{"compound": "gas-phase dissociation C2F5CH=CH2⁻ (much stretched) → CF3CFCHCH2⁻ + F", "system": "parent molecule: 3,3,4,4,4-pentafluoro-1-butene", "method": "ωB97M-V//ωB97X-D3(BJ)", "remark": "not checked against measurements; the ion is at best metastable; a dipole-bound anion wouldn't show in this basis", "dissociation energy at 0 K [eV]": 2.74}
{"compound": "the reaction CH3CHCHCCH* → CH3CCHCCH* + H* on Mo(321)", "method": "rev-vdW-DF2", "remark": "not checked against measurements", "reaction energy (each species adsorbed separately) [eV]": -0.64}
{"compound": "loss of NH₂ from V(NH₂)₃ to give V(NH₂)₂ in the gas phase", "method": "PBE0-D3(BJ)//ωB97X-D3(BJ)", "remark": "not checked against measurements", "bond dissociation energy at 0 K [eV]": 3.35}
{"compound": "clean (110) surface of tungsten", "system": "reaction AlEt3 → C6H14Al* + H* (by C-H scission; AlEt3 = triethylaluminium) at a full inhibitor layer of (dimethylamino)trimethylsilane (bound by SiMe3(NMe2) → SiC5H14N* + ½ H2; 2.0 per nm²), 1.48 nm² supercell, gas pressure 10 Pa", "method": "transition-state theory on optB88-vdW//r2SCAN+rVV10", "remark": "not checked against measurements; from a constrained structure, not a true saddle; the top may be a constrained point on the way into the layer; with estimated vibrations", "Arrhenius activation energy of the reaction from the adsorbed state (250 °C) [eV]": 0.74, "log10 of the rate constant of the reaction from the adsorbed state in s⁻¹ (250 °C)": 4.9, "log10 of the reverse rate constant in s⁻¹ (250 °C)": 4.5, "log10 of the reaction probability per collision (250 °C)": -6.3}
{"compound": "(Lu, Nb) co-doped monoclinic HfO₂ (P21/c) with 6.25% Lu and 6.25% Nb on the cation sites", "system": "unstressed, disorder represented by a single Hf₂₈Lu₂Nb₂O₆₄ quasirandom cell", "method": "r2SCAN", "remark": "not checked against measurements", "mean optical permittivity": 4.64}
{"compound": "gaseous RhCp(CO)(py)", "system": "name: carbonyl(cyclopentadienyl)(pyridine)rhodium", "method": "ωB97M-V//ωB97X-D3(BJ)", "C 2p share of the extra electron's orbital in the relaxed anion [%]": 69, "N 2p share of the extra electron's orbital in the relaxed anion [%]": 26, "root-mean-square radius of the extra electron's orbital in the relaxed anion [Å]": 2.1}
{"compound": "bare Cu2O(111)", "system": "surface O atom (bonded to 3 Cu, and to Hf of the adsorbate; 0.3 Å above the adsorbate-free surface's top heavy atom; one of 2 alike) beside the adsorbed product of the step HfCl4 → HfCl3* + Cl*, coverage 0.81 per nm²", "method": "r2SCAN on r2SCAN+rVV10 geometries", "remark": "another termination may be more stable; the surface is metastable, as it has a lower form; the product may have lower forms", "Bader charge of O (ground state) [e]": -1.15, "range of the initial-state O 1s shifts over the like atoms (highest less lowest) [eV]": 0.21}
{"compound": "amorphous InGaZnO4 (cooled at 270 K/ps)", "system": "Zn atom (bonded to 5 O and 1 H; to 6 O without the defect; 1.85 Å from the defect) at an O vacancy holding one H (charge +1; as H on metal; the missing O was bonded to 2 In and 2 Zn; nearest metals Zn at 2.0 Å, Zn at 2.0 Å, In at 2.1 Å, Zn at 3.2 Å and Ga at 3.3 Å)", "method": "r2SCAN", "remark": "not checked against measurements; a learned potential made the glass; includes a lasting rearrangement of the glass; without the cell's charged background, about 0.2 eV higher per unit of positive charge; with the core hole its sign may differ", "initial-state Zn 1s binding-energy shift (relative to its element's mean in the defect-free film) [eV]": 0.29, "initial-state Zn 1s binding-energy shift (relative to the same atom without the defect) [eV]": 0.47}